First-principles data

## AlIrCa2O6 [C2/m]
GGA-PBEsol results
remark: doubtful
volume: 10.8 Å^3/atom

## BaCaCdAs2 [Cmc21]
r²SCAN results
electron band mass: 0.34 m_e

## Sr3BaO4 [Pm-3m]
HSE results
calculated Eg^dir: 3.915 eV

## C12H16CdN2S8 [C2/m]
HSE06+D3(BJ) results
calculated Eg^dir: 2.329 eV